DFT results

Formula  Case  Functional  Remark  Isotropic hyperfine parameter a for ²⁷Al [MHz]  ²⁷Al dipolar hyperfine coupling b (A_∥ = a_iso + 2b) [MHz]
aluminium nitride (AlN)  Sc_{Al}-Be_{Al}, charge +1, spin 1, about C1 symmetry, nucleus: Al with 4 N at 1.85 to 1.94 Å, 3.81 Å from the atom with the most spin  HSE06 hybrid DFT  the isotropic part lacks core polarization  -13.2  0.85